{"formula": "wolframite-type ScNbO4", "case": "Mn_Nb defect, substituted fraction x = 1/4", "xc": "r²SCAN", "net magnetic moment of the simulation cell (spin only) [Bohr magnetons]": 2, "maximum local spin moment [Bohr magnetons]": 2.038}